[PBEsol] otherwise H-covered Si(111), band of the Si-H stretch of SiH bonded to three Si (2 modes per cell) at the reacting site before the step SiH2Cl2(g) → SiHCl2* + H* (at two neighbouring top atoms (bare Si and bare Si)), 1.2 nm² cell: harmonic vibrational frequency (intensity-weighted average) = 2090 cm⁻¹